According to r²SCAN, a neutral Zr monovacancy (VZr) in Zr₂Ga₃ intermetallic (Fdd2) (Zr-rich) has an unrelaxed defect formation energy of 3.53 eV and a total moment difference (final − initial) of 0.0 μ_B.
At the r²SCAN level, CaZn₂P₂O₈ (010) (P1̄) (O termination above Zn) shows an outward shift δz of outer O atoms with respect to mid-slab of -0.11 Å.
According to r²SCAN, a (100)-oriented surface of lanthanum nickel antimonide LaNiSb₂ (P4/nmm) (LaNiSb₂ termination above LaNiSb₂) has a direction-averaged surface stress (tensile positive) of 1.0 N/m.
At the r²SCAN with HSE06 band edges level, a vanadium atom occupying a Hf lattice site in barium hafnium nitride BaHfN₂ (P4/nmm) shows an unpaired-electron count n_unp at a net charge of +1 of 0.00 and an unpaired-electron count n_unp at a net charge of 0 of 1.
At the r²SCAN level, the (100) surface of MgB2O4 (C2/c) (ending in B over 2 O, from the bulk band edges) shows an E_vac − E_VBM of 7.06 eV.
According to r²SCAN+rVV10, a (010)-oriented surface of strontium bismuth phosphide Sr₃BiP (Pnma) (a half-occupied layer of SrBi termination above Sr) has a surface formation energy of 0.99 J m-2.
According to r²SCAN, a (101)-oriented surface of Fe₇Ir intermetallic (P4/mmm) (a half-occupied layer of Fe termination above 2 Fe and FeIr) has a vacuum work function of 3.94 eV.
According to r²SCAN with HSE06 band edges, an O monovacancy (VO) in high-temperature WLa₂O₆ (at (0, 0.01, 0.54), Wyckoff 2a) (remark: further charges may be stable) has a zero-phonon energy for hole capture at a centre of charge +1 of 3.25 eV, a Franck-Condon shift d_FC for capture of a hole by a center of charge +1 of 0.99 eV, an average phonon energy ⟨ħω⟩ for hole trapping at a defect of charge +1 of 73 meV, a Huang–Rhys factor S (lower bound, hole capture, q = +1) of 13.5, a classical barrier for nonradiative hole capture in charge state +1 of 1.28 eV and a photoluminescence peak energy for radiative recombination of a valence-band hole with the defect in charge state +1 of 2.26 eV.
At the r²SCAN+U level, NiSO₄ (112) (Cmcm) (O termination above O) shows a calculated electronic band gap of the surface of 2.52 eV.
According to r²SCAN, the (101) surface of LuPd2Si2 (I4/mmm) (ending in Pd over Si) has a vacuum work function of 4.88 eV.
According to r²SCAN+rVV10 with HSE06 band edges, P on S's site in KNdS2 (R-3m) (remark: further charges may be stable; 4f levels left out) has a (0/-) acceptor level above the valence band of 1.49 eV and a (0/-) acceptor level below the conduction band of 1.64 eV.
According to r²SCAN with HSE06 band edges, an O monovacancy (VO) in Ta₂O₉Te₂ (P2₁/c) (4e site (0.28, 0.07, 0.91)) (remark: further charges may be stable) has a (2+/0) transition level above the valence band of 2.76 eV and a (2+/0) transition level below the conduction band of 1.92 eV.